Computed values

Formula & Case & Functional & Remark & Result \\
\hline
a-In-Zn-O (cation ratio In:Zn = 2:1) & In atom (with a share of the trapped electrons; neighbours O at 2.07, 2.16, 2.23 and 2.24 Å; nearest metal In at 2.91 Å; 1.88 Å from the defect) at an O vacancy with one H 2.5 Å away (charge -1; as H on metal; the missing O was bonded to 4 In; the metals nearest to the vacant site are In at 1.6 Å, In at 1.9 Å, In at 2.4 Å, In at 2.6 Å and Zn at 3.6 Å) & DFT (r2SCAN) & such values missed their lab check, which had only other elements; a learned potential made the glass; it may ionize in a larger cell; metals trap two of the electrons, and in HSE06 such forms are almost never as stable as charge +1 & ¹¹⁵In quadrupole coupling C_Q (eQV_zz/h) 191 MHz; EFG asymmetry parameter η 0.77 \\
amorphous form of InGaZnO4 & In atom (with a share of the trapped electrons; neighbours O at 2.06, 2.20 and 2.30 Å; nearest metal Zn at 2.64 Å; 3.51 Å from the defect) at interstitial H (charge -1; as a hydroxyl; nearest metals Ga at 2.6 Å, Ga at 2.7 Å, In at 2.9 Å, Ga at 3.0 Å and Ga at 3.4 Å) & LAK on r2SCAN geometries & such values missed their lab check, which had only other elements; a learned potential made the glass; metals trap two of the electrons, and in HSE06 such forms are almost never as stable as charge +1; includes a lasting rearrangement of the glass & ¹¹⁵In quadrupole coupling C_Q (eQV_zz/h) 391 MHz; EFG asymmetry parameter η 0.83 \\
a-In-Ga-O (cation ratio In:Ga = 3:1) & In atom (bonded to 5 O; 2.79 Å from the defect) at an O vacancy (charge 0; the missing O was bonded to 3 In; nearest metals In at 1.6 Å, In at 2.2 Å, In at 2.6 Å, In at 2.8 Å and Ga at 3.0 Å) & DFT (r2SCAN) & such values missed their lab check, which had only other elements; a learned potential made the glass & ¹¹⁵In quadrupole coupling C_Q (eQV_zz/h) 199 MHz; EFG asymmetry parameter η 0.83 \\
amorphous In-Zn oxide (In:Zn = 5:1) & In atom (bonded to 5 O at 2.09 to 2.20 Å), defect-free, quenched sample 5 & HSE06 on r2SCAN geometries & such values missed their lab check, which had only other elements; a learned potential made the glass & ¹¹⁵In quadrupole coupling C_Q (eQV_zz/h) 108 MHz \\
a-In-Ga-O (cation ratio In:Ga = 2:1) & In atom (bonded to 5 O at 2.10 to 2.17 Å), quenched sample no. 7, free of defects & DFT (r2SCAN) & such values missed their lab check, which had only other elements; a learned potential made the glass & ¹¹⁵In quadrupole coupling C_Q (eQV_zz/h) 220 MHz; EFG asymmetry parameter η 0.30 \\
amorphous In-Ga-Zn oxide (In:Ga:Zn = 10:1:1) & In atom (bonded to 6 O; 3.06 Å from the defect) at interstitial H (charge -1; as H on metal; nearest metals In at 1.8 Å, In at 2.6 Å, In at 2.9 Å, In at 3.0 Å and In at 3.1 Å) & HSE06 on r2SCAN geometries & such values missed their lab check, which had only other elements; a learned potential made the glass; the structure isn't a minimum in HSE06; usually not the lowest form at this charge & ¹¹⁵In quadrupole coupling C_Q (eQV_zz/h) 376 MHz \\
amorphous In-Ga-Zn oxide (In:Ga:Zn = 3:1:1) & In atom (bonded to 6 O; 3.95 Å from the defect) at an O vacancy holding two H (charge 0; as two H on metals; the missing O was bonded to 1 In and 2 Ga; nearest metals Ga at 2.0 Å, Ga at 2.2 Å, In at 2.7 Å, In at 3.4 Å and In at 3.6 Å) & HSE06 on r2SCAN geometries & such values missed their lab check, which had only other elements; a learned potential made the glass & ¹¹⁵In quadrupole coupling C_Q (eQV_zz/h) 174 MHz \\
amorphous form of In2O3 & In atom (bonded to 6 O; 3.83 Å from the defect) at an O vacancy (charge 0; the missing O was bonded to 4 In; nearest metals In at 2.0 Å, In at 2.1 Å, In at 2.3 Å, In at 2.8 Å and In at 3.4 Å) & LAK on r2SCAN geometries & such values missed their lab check, which had only other elements; a learned potential made the glass; the structure isn't a minimum in HSE06; it may ionize in a larger cell & ¹¹⁵In quadrupole coupling C_Q (eQV_zz/h) 179 MHz \\
a-InGaZnO (In:Ga:Zn = 1:4:1) & In atom (bonded to 6 O at 2.06 to 2.45 Å), quenched sample no. 7, free of defects & DFT (r2SCAN) & such values missed their lab check, which had only other elements; a learned potential made the glass & ¹¹⁵In quadrupole coupling C_Q (eQV_zz/h) 250 MHz; EFG asymmetry parameter η 0.84 \\
a-InGaZnO (In:Ga:Zn = 3:2:1) & In atom (bonded to 6 O; 3.40 Å from the defect) at an O vacancy holding one H (charge -1; as H on metal; the missing O was bonded to 2 In and 2 Ga; nearest metals Ga at 1.6 Å, Ga at 1.7 Å, In at 2.5 Å, In at 2.9 Å and In at 3.5 Å) & DFT (r2SCAN) & such values missed their lab check, which had only other elements; a learned potential made the glass; metals trap two of the electrons, and in HSE06 such forms are almost never as stable as charge +1; includes a lasting rearrangement of the glass & ¹¹⁵In quadrupole coupling C_Q (eQV_zz/h) -142 MHz; EFG asymmetry parameter η 0.54 \\
a-InGaZnO (In:Ga:Zn = 4:2:3) & In atom (bonded to 5 O; 3.99 Å from the defect) (the lower in coupling of 2 such) at an O vacancy with one H 2.2 Å away (charge -1; as H on metal; the missing O was bonded to 1 In, 1 Ga and 2 Zn; the metals nearest to the vacant site are Zn at 1.4 Å, Ga at 1.5 Å, Zn at 2.0 Å, In at 2.4 Å and Zn at 3.4 Å) & DFT (r2SCAN) & such values missed their lab check, which had only other elements; a learned potential made the glass; it may ionize in a larger cell; metals trap two of the electrons, and in HSE06 such forms are almost never as stable as charge +1 & ¹¹⁵In quadrupole coupling C_Q (eQV_zz/h) -167 MHz; EFG asymmetry parameter η 0.61 \\
a-InGaZnO (In:Ga:Zn = 2:1:2) & In atom (bonded to 6 O; 3.04 Å from the defect) at interstitial H (charge -1; as a hydroxyl; nearest metals Zn at 2.4 Å, In at 2.5 Å, Zn at 2.7 Å, In at 2.9 Å and In at 3.0 Å) & DFT (r2SCAN) & such values missed their lab check, which had only other elements; a learned potential made the glass; it may ionize in a larger cell; metals trap two of the electrons, and in HSE06 such forms are almost never as stable as charge +1 & ¹¹⁵In quadrupole coupling C_Q (eQV_zz/h) -187 MHz; EFG asymmetry parameter η 0.35 \\
amorphous In-Ga oxide (In:Ga = 1:2) & In atom (neighbours O at 2.04, 2.07, 2.13, 2.23, 2.33 and 2.59 Å; nearest metal Ga at 3.15 Å; 2.71 Å from the defect) at interstitial H (charge +1; as a hydroxyl; nearest metals Ga at 2.5 Å, Ga at 2.7 Å, Ga at 2.7 Å, In at 2.7 Å and Ga at 3.3 Å) & DFT (r2SCAN) & such values missed their lab check, which had only other elements; a learned potential made the glass; the sign means little, as η is near 1 & ¹¹⁵In quadrupole coupling C_Q (eQV_zz/h) 383 MHz; EFG asymmetry parameter η 0.94 \\
a-In-Zn-O (cation ratio In:Zn = 1:3) & In atom (bonded to 5 O; 3.65 Å from the defect) at interstitial H (charge -1; as H on metal; nearest metals In at 1.8 Å, Zn at 2.5 Å, Zn at 2.6 Å, Zn at 2.7 Å and Zn at 3.2 Å) & DFT (r2SCAN) & such values missed their lab check, which had only other elements; a learned potential made the glass; usually not the lowest form at this charge & ¹¹⁵In quadrupole coupling C_Q (eQV_zz/h) -133 MHz; EFG asymmetry parameter η 0.52 \\
a-InGaZnO (In:Ga:Zn = 2:3:1) & In atom (neighbours O at 2.08, 2.11, 2.16, 2.40 and 2.60 Å; H at 1.80 Å; nearest metal Zn at 3.05 Å; 1.8 Å from the defect) at interstitial H (charge -1; as H on metal; nearest metals In at 1.8 Å, Zn at 1.9 Å, Ga at 2.3 Å, In at 2.6 Å and In at 3.5 Å) & HSE06 on r2SCAN geometries & such values missed their lab check, which had only other elements; a learned potential made the glass; usually not the lowest form at this charge; includes a lasting rearrangement of the glass & ¹¹⁵In quadrupole coupling C_Q (eQV_zz/h) -319 MHz; EFG asymmetry parameter η 0.76 \\
a-InGaZnO (In:Ga:Zn = 4:1:1) & In atom (bonded to 6 O; 3.96 Å from the defect) at interstitial H (charge +1; as a hydroxyl; nearest metals Zn at 2.5 Å, In at 2.6 Å, In at 2.6 Å, In at 3.3 Å and Zn at 3.4 Å) & LAK on r2SCAN geometries & such values missed their lab check, which had only other elements; a learned potential made the glass & ¹¹⁵In quadrupole coupling C_Q (eQV_zz/h) 175 MHz \\
a-InGaZnO (In:Ga:Zn = 3:1:2) & In atom (bonded to 6 O; 3.99 Å from the defect) at interstitial H (charge -1; as H on metal; nearest metals Zn at 1.6 Å, Zn at 1.8 Å, Zn at 3.0 Å, Zn at 3.6 Å and Ga at 3.7 Å) & HSE06 on r2SCAN geometries & such values missed their lab check, which had only other elements; a learned potential made the glass; usually not the lowest form at this charge; includes a lasting rearrangement of the glass & ¹¹⁵In quadrupole coupling C_Q (eQV_zz/h) -334 MHz \\
a-In-Ga-O (cation ratio In:Ga = 1:1) & In atom (bonded to 5 O and 1 H; to 6 O without the defect; 1.99 Å from the defect) at an O vacancy holding one H (charge +1; as H on metal; the missing O was bonded to 3 In and 1 Ga; nearest metals In at 2.5 Å, In at 2.5 Å, In at 2.7 Å, Ga at 2.7 Å and In at 3.0 Å) & DFT (r2SCAN) & such values missed their lab check, which had only other elements; a learned potential made the glass; includes a lasting rearrangement of the glass & ¹¹⁵In quadrupole coupling C_Q (eQV_zz/h) -207 MHz; EFG asymmetry parameter η 0.18 \\
amorphous In-Ga-Zn oxide (In:Ga:Zn = 2:1:3) & In atom (bonded to 5 O and 1 H; to 6 O without the defect; 1.96 Å from the defect) at an O vacancy holding two H (charge 0; as two H on metals; the missing O was bonded to 3 In and 1 Zn; nearest metals In at 2.0 Å, In at 2.1 Å, Zn at 2.5 Å, In at 2.6 Å and Zn at 3.2 Å) & DFT (r2SCAN) & such values missed their lab check, which had only other elements; a learned potential made the glass & ¹¹⁵In quadrupole coupling C_Q (eQV_zz/h) 102 MHz; EFG asymmetry parameter η 0.71 \\
a-InGaZnO (In:Ga:Zn = 1:3:6) & In atom (bonded to 5 O at 2.09 to 2.21 Å), quenched sample no. 8, free of defects & DFT (r2SCAN) & such values missed their lab check, which had only other elements; a learned potential made the glass; the sign means little, as η is near 1 & ¹¹⁵In quadrupole coupling C_Q (eQV_zz/h) 194 MHz; EFG asymmetry parameter η 0.99 \\
amorphous In-Zn oxide (In:Zn = 1:1) & In atom (bonded to 6 O; 3.81 Å from the defect) at interstitial H (charge -1; as H on metal; nearest metals Zn at 1.6 Å, In at 2.0 Å, Zn at 2.4 Å, Zn at 2.7 Å and Zn at 3.1 Å) & HSE06 on r2SCAN geometries & such values missed their lab check, which had only other elements; a learned potential made the glass; usually not the lowest form at this charge; includes a lasting rearrangement of the glass & ¹¹⁵In quadrupole coupling C_Q (eQV_zz/h) -85 MHz \\
a-InGaZnO (In:Ga:Zn = 5:1:3) & In atom (bonded to 5 O; 2.54 Å from the defect) at interstitial H (charge +1; as a hydroxyl; nearest metals Ga at 2.3 Å, In at 2.5 Å, Ga at 2.8 Å, In at 2.9 Å and Zn at 3.0 Å) & LAK on r2SCAN geometries & such values missed their lab check, which had only other elements; a learned potential made the glass; includes a lasting rearrangement of the glass & ¹¹⁵In quadrupole coupling C_Q (eQV_zz/h) 209 MHz \\
amorphous In-Ga-Zn oxide (In:Ga:Zn = 5:1:6) & In atom (bonded to 5 O; 3.17 Å from the defect) at an O vacancy holding two H (charge +2; as one H on metal and a hydroxyl; the missing O was bonded to 1 In and 2 Zn; nearest metals Zn at 1.9 Å, Zn at 2.0 Å, In at 2.2 Å, Zn at 2.7 Å and Zn at 3.1 Å) & LAK on r2SCAN geometries & such values missed their lab check, which had only other elements; a learned potential made the glass; the sign means little, as η is near 1 & ¹¹⁵In quadrupole coupling C_Q (eQV_zz/h) 248 MHz \\
amorphous In-Ga-Zn oxide (In:Ga:Zn = 1:1:4) & In atom (neighbours O at 2.15, 2.19, 2.19, 2.24 and 2.38 Å; H at 1.85 Å; nearest metal Ga at 3.10 Å; 1.85 Å from the defect) at an O vacancy holding one H (charge -1; as H on metal; the missing O was bonded to 1 In and 2 Zn; nearest metals Zn at 1.6 Å, Zn at 1.8 Å, In at 1.8 Å, Zn at 2.8 Å and In at 2.9 Å) & DFT (r2SCAN) & such values missed their lab check, which had only other elements; a learned potential made the glass; metals trap two of the electrons, and in HSE06 such forms are almost never as stable as charge +1; the sign means little, as η is near 1 & ¹¹⁵In quadrupole coupling C_Q (eQV_zz/h) 250 MHz; EFG asymmetry parameter η 0.95 \\
a-In-Zn-O (cation ratio In:Zn = 1:5) & In atom (bonded to 6 O; 3.64 Å from the defect) at an O vacancy holding one H (charge -1; as H on metal; the missing O was bonded to 4 Zn; nearest metals Zn at 1.9 Å, Zn at 1.9 Å, Zn at 2.0 Å, Zn at 2.5 Å and In at 3.0 Å) & LAK on r2SCAN geometries & such values missed their lab check, which had only other elements; a learned potential made the glass; it may ionize in a larger cell; metals trap two of the electrons, and in HSE06 such forms are almost never as stable as charge +1; the sign means little, as η is near 1 & ¹¹⁵In quadrupole coupling C_Q (eQV_zz/h) -188 MHz \\
a-In-Zn-O (cation ratio In:Zn = 1:2) & In atom (bonded to 5 O at 2.09 to 2.13 Å), quenched sample no. 3, free of defects & DFT (r2SCAN) & such values missed their lab check, which had only other elements; a learned potential made the glass & ¹¹⁵In quadrupole coupling C_Q (eQV_zz/h) 265 MHz; EFG asymmetry parameter η 0.20 \\
a-InGaZnO (In:Ga:Zn = 2:1:1) & In atom (bonded to 6 O at 2.07 to 2.23 Å) (the lower in coupling of 2 such), quenched sample no. 8, free of defects & HSE06 on r2SCAN geometries & such values missed their lab check, which had only other elements; a learned potential made the glass & ¹¹⁵In quadrupole coupling C_Q (eQV_zz/h) -158 MHz \\